Simulation summary

a Ga dangling bond (backed by three N) near the interface of SiO2 on the polar faces of Al0.25Ga0.75N, 0.6 Å into the Al0.25Ga0.75N from interface 1, the metal face, (0001), of Al0.25Ga0.75N against SiO2, total charge 0, reaction: among the atoms of Ga-H + HF, a step that breaks Ga-H and F-H and forms Al-F and H-H by r2SCAN+rVV10 (remark: one path at one site in one model; an end point may not be fully relaxed; the path dips below its start; not checked against measurements) -> relative energy of the initial configuration (zero: neutral passivated defect alone + gaseous HF) -0.85 eV
Si_2O≡Si dangling bond near the Si(001)/HfO2 interface, 0.6 Å into the Si from interface 2, the lower (001) face of Si against HfO2, total charge 0, reaction: Si-H + HF → Si-F + H2 by r2SCAN+rVV10 (remark: one path at one site in one model; not checked against measurements) -> relative energy of the initial configuration (zero: neutral passivated defect alone + gaseous HF) -0.28 eV, TS energy vs. isolated neutral passivated site + HF(g) 0.86 eV, energy of the final configuration relative to an isolated uncharged passivated centre and one HF molecule in vacuum -1.53 eV, reaction energy referenced to isolated reactants, with the products fully separated -1.43 eV